Calculated properties

We ran r²SCAN on Ca2Zn4GaAl3 in P-4m2 and found that its nearest neighbours (Zn–Al) is 2.50 Å, its nearest neighbours (Zn–Ga) is 2.59 Å and its nearest neighbours (Ca–Zn) is 3.18 Å.
We ran r²SCAN on Ca2SrTeO6 in P2_1/c and found that its nearest neighbours (Te–O) is 1.92 Å, its nearest neighbours (Ca–O) is 2.34 Å and its nearest neighbours (Sr–O) is 2.37 Å.
We ran r2SCAN+U on Sr2CrF8 in C2/m and found that its nearest neighbours (Cr–F) is 1.78 Å and its nearest neighbours (Sr–F) is 2.39 Å.
When RbTi3NbO9 in Pmn21 is calculated with r²SCAN, the nearest neighbours (Ti–O) is 1.76 Å, the nearest neighbours (Nb–O) is 1.86 Å and the nearest neighbours (Rb–O) is 2.93 Å.
When Mo2CaBaO8 in I-4m2 is calculated with r²SCAN, the nearest neighbours (Mo–O) is 1.76 Å, the nearest neighbours (Ca–O) is 2.53 Å and the nearest neighbours (Ba–O) is 2.58 Å.
When MgBaSi2 in Pnma is calculated with r²SCAN, the nearest neighbours (Si–Si) is 2.36 Å, the nearest neighbours (Mg–Si) is 2.76 Å and the nearest neighbours (Ba–Si) is 3.25 Å.
We ran r²SCAN on AlCo6Ge in P4/mmm and found that its nearest neighbours (Co–Co) is 2.44 Å, its nearest neighbours (Co–Ge) is 2.44 Å and its nearest neighbours (Co–Al) is 2.46 Å.
When Mg2TiPd8 in C2/m is calculated with r²SCAN, the nearest neighbours (Mg–Pd) is 2.66 Å, the nearest neighbours (Ti–Pd) is 2.69 Å and the nearest neighbours (Pd–Pd) is 2.72 Å.
When InHf6N in R-3 is calculated with r²SCAN, the nearest neighbours (Hf–N) is 2.23 Å and the nearest neighbours (Hf–In) is 3.10 Å.
We ran r²SCAN on CuKF5 in Imma and found that its nearest neighbours (Cu–F) is 1.76 Å and its nearest neighbours (K–F) is 2.73 Å.
We ran r2SCAN+rVV10 on HgGeSb2 in I-42d and found that its nearest neighbours (Ge–Sb) is 2.66 Å and its nearest neighbours (Hg–Sb) is 2.79 Å.
When RbPt4O8 in R-3m is calculated with r²SCAN, the nearest neighbours (Pt–O) is 2.03 Å and the nearest neighbours (Rb–O) is 2.98 Å.
When UNi2K2S4 in C2/m is calculated with r²SCAN, the nearest neighbours (Ni–S) is 2.29 Å, the nearest neighbours (U–S) is 2.67 Å and the nearest neighbours (K–S) is 3.16 Å.
When AgCu4Tb in F-43m is calculated with r²SCAN, the nearest neighbours (Cu–Cu) is 2.48 Å, the nearest neighbours (Cu–Ag) is 2.93 Å and the nearest neighbours (Tb–Cu) is 2.94 Å.
When Ba3In2Si4 in C2/m is calculated with r²SCAN, the nearest neighbours (Si–Si) is 2.54 Å, the nearest neighbours (In–Si) is 2.66 Å and the nearest neighbours (Ba–Si) is 3.20 Å.
We ran r2SCAN+rVV10 on Nb2CaTl2O7 in C2/m and found that its nearest neighbours (Nb–O) is 1.87 Å, its nearest neighbours (Tl–O) is 2.57 Å and its nearest neighbours (Ca–O) is 2.66 Å.